Computed values

Compound	Symmetry	System	Functional	Result
Sc2InN3	#164	strained +3.6% in shear between [0001] and [1-100]	DFT-PBEsol	CBM effective mass 0.34 m_0
LiHgC12	#191	-	DFT-PBEsol	crystallographic density D_x 3.478 g/cm3; nearest-neighbor distance averaged over all atoms 1.656 Å; cell parameter a 4.285 Å